Simulation summary

When orthorhombic CsNa$_2$H$_3$ [Immm, no. 71] is calculated with r²SCAN, the shear modulus is 10.8 GPa and the Young's modulus E is 27 GPa.
We ran r2SCAN+rVV10 on hexagonal BaZn(CO$_3$)F$_2$ [P6$_3$/m, no. 176] (ISPIN = 1) and found that its shear modulus is 38 GPa and its Young's modulus E is 99 GPa.
When hexagonal TiMnSi [P$\bar{6}$2m, no. 189] is calculated with r²SCAN, the shear modulus is 89 GPa and the Young's modulus E is 215 GPa.
We ran PBE on trigonal GdAl$_2$Si$_2$ [P$\bar{3}$m1, no. 164] and found that its shear modulus is 40 GPa and its Young's modulus E is 103 GPa.
We ran r²SCAN on cristobalite-type PON [I2$_1$2$_1$2$_1$, no. 24] (ISPIN = 1) and found that its shear modulus is 60 GPa and its Young's modulus E is 133 GPa.
We ran r²SCAN on cubic HfNbTc$_2$ [Fm$\bar{3}$m, no. 225] and found that its shear modulus is 95 GPa and its Young's modulus E is 250 GPa.
When monoclinic RbTl$_3$PbS$_3$ [P2$_1$/m, no. 11] is calculated with r2SCAN+rVV10, the shear modulus is 11 GPa and the Young's modulus E is 27 GPa.
When Rb2Pt3Te4 [Fmmm] is calculated with r2SCAN+rVV10, the shear modulus is 9 GPa and the Young's modulus E is 24 GPa.
We ran r2SCAN+rVV10 on orthorhombic LiSrBi [Pnma, no. 62] and found that its shear modulus is 27 GPa and its Young's modulus E is 63 GPa.
We ran r²SCAN on tetragonal LuAgSb$_2$ [P4/nmm, no. 129] and found that its shear modulus is 30 GPa and its Young's modulus E is 78 GPa.
We ran r2SCAN+rVV10 on rhombohedral TlBiCdSe$_3$ [R3m, no. 160] and found that its shear modulus is 14 GPa and its Young's modulus E is 37 GPa.
We ran PBE on orthorhombic Cr$_2$MnSi$_6$ [Immm, no. 71] and found that its shear modulus is 158 GPa and its Young's modulus E is 372 GPa.
When tetragonal LiTaO$_2$F$_2$ [I$\bar{4}$m2, no. 119] is calculated with r2SCAN+rVV10, the shear modulus is 52 GPa and the Young's modulus E is 131 GPa.
When hexagonal LiCa$_2$Ir$_3$ [P6$_3$/mmc, no. 194] is calculated with r²SCAN, the shear modulus is 42.1 GPa and the Young's modulus E is 113 GPa.
We ran r2SCAN+rVV10 on hexagonal BaAuP [P6$_3$/mmc, no. 194] and found that its shear modulus is 39 GPa and its Young's modulus E is 99 GPa.
When orthorhombic ScCr$_2$B$_4$ [Immm, no. 71] (ISPIN = 1) is calculated with r²SCAN, the shear modulus is 216 GPa and the Young's modulus E is 505 GPa.
When orthorhombic CaIrCd$_2$ [Cmcm, no. 63] is calculated with r²SCAN, the shear modulus is 28 GPa and the Young's modulus E is 75 GPa.
When hexagonal La$_2$PdAs$_2$ [P6$_3$/mmc, no. 194] is calculated with r²SCAN, the shear modulus is 43 GPa and the Young's modulus E is 110 GPa.
We ran r²SCAN on anti-Ruddlesden–Popper Ca$_4$Bi$_2$O and found that its shear modulus is 34 GPa and its Young's modulus E is 83 GPa.
We ran r²SCAN on hexagonal EuCdPb [P6$_3$mc, no. 186] and found that its shear modulus is 28 GPa and its Young's modulus E is 68 GPa.
When orthorhombic K$_3$Sc$_3$Zr$_2$O$_{10}$ [Ama2, no. 40] is calculated with r2SCAN+rVV10, the shear modulus is 40 GPa and the Young's modulus E is 103 GPa.
We ran r2SCAN+rVV10 on orthorhombic Ag$_2$Hg$_3$S$_4$ [Pban, no. 50] and found that its shear modulus is 7 GPa and its Young's modulus E is 19 GPa.
When monoclinic Cs$_2$WO$_4$ [C2, no. 5] is calculated with r2SCAN+rVV10, the shear modulus is 9.4 GPa and the Young's modulus E is 24.7 GPa.
We ran PBE on Ru3O5F [Cmmm] and found that its shear modulus is 85 GPa and its Young's modulus E is 227 GPa.